First-principles data

Task: estimate the r²SCAN result for hexagonal BHf3Si3Ti2(10-10) (space group #193).
Answer: surface energy σ 1.94 J m-2

Task: estimate the r²SCAN result for monoclinic ordered Ga0.5Al0.5S (space group #15).
Answer: volumetric mass density 2.75 g/cm^3, energy above the lowest-energy combination of other phases 145 meV atom⁻¹ and cohesive energy 3.91 eV atom⁻¹

Task: estimate the HSE06 with spin-orbit coupling where it matters, over all directions result for monoclinic Cd3STe2 (space group #9).
Answer: m_e* 0.12 m_e

Task: estimate the r²SCAN+rVV10 result for cubic SbTe(211) (space group #225).
Answer: work function Φ 4.42 eV

Task: estimate the r²SCAN+rVV10 result for orthorhombic AuCsP (space group #64).
Answer: mean atomic volume 30.1 Å3/atom

Q: What does r²SCAN+rVV10 give for monoclinic BiO9V3(111) (space group #12)?
A: The surface energy σ is 0.54 J m-2.

Q: What does the Boltzmann equation for a metal (r²SCAN, scaled by Ziman's formula, with PBEsol's spin-orbit correction) give for trigonal Br2CHf2 (space group #164) (spin-orbit: if heavy)?
A: The phonon-limited resistivity at 77 K from the Ziman formula (r2SCAN, including any spin-orbit correction) is 7.13 μΩ-cm.

Q: What does BSE on r²SCAN give for rhombohedral B2MgO6Si (space group #148)?
A: The linear dichroism at the B 1s absorption edge is 29.60 Mb.